Calculated properties

formula & system & functional & remark & ΔE_rxn (separated products) [eV] & reaction energy to the adsorbed products, before desorption [eV] & E_des (product) [eV] \\
\hline
clean W(110) & reaction OMe* + H* → MeOH (ligand's removal by adsorbed hydrogen; following MeOH → OMe* + H*), in-plane supercell area 1.13 nm² & r2SCAN+rVV10 & not checked against measurements & 2.69 & 1.76 & 0.93 \\